[LDA] alpha-cristobalite germanium(IV) oxide (#92): theoretical bandgap = 3.50 eV [experiment: GeO2 (amorphous): optical gap 5.63 eV]
[r2SCAN] Ga2Ag3Cu3Ca4 (#166), 1 + 1 superlattice: ΔHf = -0.26 eV atom⁻¹
[PBEsol] PbSrH2O2ClBr (#156), 2 + 2 superlattice: mean atomic volume = 18.9 Å³/atom
[WC] Hf2Nb2C2SeS (P-6m2), 1 + 1 superlattice: average DOS within approximately ±0.4 eV of the Fermi level = 0.378 states/eV per atom
[r2SCAN+D3(BJ)] NiTe (nickel monotelluride), free-standing 2D crystal, two layers, turned 180°, Te over a deeper Te: average DOS within approximately ±0.2 eV of the Fermi level = 0.749 states/eV per atom, bilayer binding energy = 0.702 J/m^2
[MS-B86bl] RhIr4 (#87) (remark: doubtful: it includes the strain energy of another functional's geometry): ΔHf = 0.00 eV atom⁻¹
[PET-OMat-S (machine-learned potential)] SnNi6Sb (#187), 1 + 1 superlattice: Hill shear modulus = 58.75 GPa, Hill Young's modulus EH = 157.9 GPa, maximum zone-centre vibrational frequency of the computational cell = 259.0 cm^-1, Voigt-Reuss-Hill Poisson ratio ν_VRH = 0.344, vL (polycrystal) = 5.082 km/s, vt (polycrystal) = 2.481 km/s
[r2SCAN] NiC (nickel monocarbide) (#63): mean atomic volume = 8.1 Å³/atom